formula & symmetry & theory & average electron effective mass [m0] \\
\hline
triclinic FeNbF$_6$ & No. 2 & r2SCAN+U & 9.60 \\
RbH4Cl & Pmmn & r2SCAN & 0.84 \\
CsRbPtH2 & R3m & r2SCAN+rVV10 & 0.75 \\
triclinic C$_{13}$H$_{13}$NO$_4$ & No. 2 & r2SCAN+rVV10 & 9.70 \\
monoclinic C$_{12}$H$_{12}$N$_2$O$_4$ & No. 9 & r2SCAN+rVV10 & 31.00 \\
C14H11O4Rb & C2/c & r2SCAN+rVV10 & 3.40 \\
IrSbBr6 & C2 & r2SCAN+rVV10 & 1.60 \\
monoclinic ZnSnSbAs & No. 9 & r2SCAN+rVV10 & 0.03 \\
monoclinic RbHSO$_4$ & No. 14 & r2SCAN & 0.53 \\
monoclinic YGeF$_7$ & No. 14 & r2SCAN & 0.87 \\
orthorhombic Y$_3$GaO$_6$ & No. 36 & r2SCAN & 0.50 \\
monoclinic LiSrBiS$_3$ & No. 11 & r2SCAN & 0.44 \\
Rb2WBr4F2 & C2/m & r2SCAN+U+rVV10 & 21.00 \\
monoclinic SnN$_2$I$_2$ & No. 12 & r2SCAN+rVV10 & 0.43 \\
trigonal SrMg$_2$F$_6$ & No. 162 & r2SCAN & 0.55 \\
F6 Th1 Tl2 & P-62m & r2SCAN & 0.59 \\
orthorhombic C$_{12}$H$_{13}$ClN$_2$O & No. 31 & r2SCAN+rVV10 & 14.00 \\
monoclinic Cs$_2$Zn$_2$S$_3$ & No. 12 & r2SCAN+rVV10 & 0.31 \\
Ag2Mn3V3O12 & C2/c & r2SCAN+U & 6.50 \\
hexagonal K$_3$ErSi$_2$O$_7$ & No. 193 & r2SCAN & 0.58 \\
monoclinic Cs$_2$CdZn$_2$O$_4$ & No. 12 & r2SCAN & 0.36 \\
RbRh(SO4)2 & C2/m & r2SCAN & 2.10 \\
monoclinic NaCaTiTaO$_6$ & No. 7 & r2SCAN & 0.86 \\
double perovskite Sr$_2$LuNbO$_6$ & - & r2SCAN & 1.10 \\
Tl5Br4F & I4/mmm & r2SCAN+rVV10 & 1.40 \\
monoclinic TlAgBiCl$_6$ & No. 5 & r2SCAN+rVV10 & 5.00 \\
Na2PbVBr6 & R3 & r2SCAN+U+rVV10 & 1.10 \\
triclinic Ba$_3$Al$_4$O$_9$ & No. 2 & r2SCAN & 0.47 \\
monoclinic K$_3$Sb$_2$(NO$_3$)$_2$F$_7$ & No. 12 & r2SCAN & 3.30 \\
LaAgTa2O7 & I-4m2 & r2SCAN & 0.56 \\
rhombohedral KLi$_2$YCl$_6$ & No. 146 & r2SCAN+rVV10 & 11.00 \\
monoclinic C$_{10}$H$_{16}$O$_2$ & No. 9 & r2SCAN+rVV10 & 11.00 \\